DFT results

When Rh4 Sc1 Te4 Y3 (No. 215) is calculated with mBEEF, the electron effective mass is 0.13 m_e.

When At2 Pb1 (No. 186) is calculated with LDA, the hole mass (harmonic mean over directions) is 0.535 m_e.

We ran LDA on a sheet of RhMn3Te8 (R-3m) (1 layer) and found that its work function is 5.05 eV.

We ran CAM-B3LYP on Ac4 Mg2 N1 Ni2 O11 (No. 6) (closely spaced dopants) and found that its calculated gap between filled and empty levels is 4.569 eV, its net spin moment of the cell is 2 μB and its largest spin moment on one atom is 0.848 μB.

We ran HSE06 on the (010) surface of CsInBr3 (P-1) (22.5 Å film) and found that its electron affinity is 2.72 eV.

When the (10$\bar{1}$0) facet of Au1 Ni1 Pd2 (No. 166) (4.8 Å thick layer) is calculated with HISS, the density of states within about 0.2 eV of the Fermi level is 0.242 states/eV per atom, the spin polarisation near the Fermi level is -14.03 % and the largest spin moment on one atom is 1.557 μB.

We ran PBEsol+SOC on Ru incorporated on the Ti sublattice in antiferrodistortive SrTiO$_3$ (sublattice concentration 1/8) and found that its net spin moment of the cell is 1.984 μB, its largest spin moment on one atom is 1.309 μB and its largest orbital moment on one atom, in size is 0.167 μB.

When Hf2PdCu2 (P4/mbm) is calculated with r2SCAN+SOC, the density of states within about 0.2 eV of the Fermi level is 0.700 states/eV per atom.

We ran r2SCAN on the (100) facet of Co1 In5 (No. 140) (10.4 Å thick layer) and found that its density of states within about 0.4 eV of the Fermi level is 0.598 states/eV per atom.

We ran r2SCAN on Mn incorporated on the Ca sublattice in α-CaF$_2$ (sublattice concentration 1/8) and found that its substitution energy is 4.25 eV.

When C1 Hf6 O2 (No. 162) is calculated with SevenNet-0 (machine-learned potential), the bulk modulus is 170 GPa.

When the (100) facet of Ge2 Ti3 Zr1 (No. 107) (7.4 Å thick layer) is calculated with PBEsol, the work function is 3.89 eV.

When Al1 Au2 Mn1 (No. 123) is calculated with optB86b-vdW (remark: not the ground state), the density of states within about 0.4 eV of the Fermi level is 0.542 states/eV per atom, the spin polarisation near the Fermi level is -38.77 % and the largest spin moment on one atom is 3.752 μB.

When the (110) surface of Ce2Ru2Al (Cmce) (10.1 Å film) is calculated with r2SCAN+SOC (remark: doubtful: it includes the strain energy of another functional's geometry), the surface energy is 1.19 J/m2.

When As3 In5 Sb2 (No. 12) is calculated with PBEsol, the lattice constant a is 12.86 Å, the lattice constant b is 5.808 Å, the lattice constant c is 9.109 Å, the density is 7.057 g/cm³, the mean distance to the nearest neighbour is 2.813 Å and the β of the conventional cell is 133.9 °.

When Ti incorporated on the Zr sublattice (12-fold site) in Ni4 Si4 Zr3 (No. 71) (sublattice concentration 1/9) is calculated with HSE06, the substitution energy is 0.49 eV.

We ran r2SCAN on Br2 Cl1 In2 K1 (No. 139) and found that its calculated smallest direct gap is 1.897 eV.

When the (001) facet of Li1 O6 Sc1 Si2 (No. 15) (5.0 Å thick layer) is calculated with HSE06, the mean distance to the nearest neighbour is 1.657 Å, the distance between the film's outermost nuclei is 4.730 Å and the shortest distance between two atoms is 1.564 Å.

We ran HSE06 on the (110) surface of Au8Ag3In2 (Cmmm) (14.0 Å film) (remark: doubtful) and found that its density of states within about 0.2 eV of the Fermi level is 0.261 states/eV per atom.

We ran HSE06 on the (010) facet of Ga2 Mg1 Zn6 (No. 71) (7.4 Å thick layer) and found that its density of states within about 0.2 eV of the Fermi level is 0.370 states/eV per atom.

We ran rMS-RPBEl on the (100) surface of TiRhCu2 (I4/mmm) (5.3 Å film) and found that its density of states within about 0.2 eV of the Fermi level is 0.759 states/eV per atom.

We ran r2SCAN on Au4 Ga3 La2 Zn1 (No. 21) and found that its lattice constant a is 6.337 Å, its lattice constant b is 6.347 Å and its lattice constant c is 10.34 Å.

We ran HISS on a neutral O vacancy (site 1 of 4) in Mg7CuO8 (P4/mmm) (64-atom cell) and found that its density of states within about 0.4 eV of the Fermi level is 0.048 states/eV per atom.

We ran BEEF-vdW on the (010) surface of Ti6O (Cmmm) (8.1 Å film) (remark: doubtful: it includes the strain energy of another functional's geometry) and found that its surface energy is 2.60 J/m2.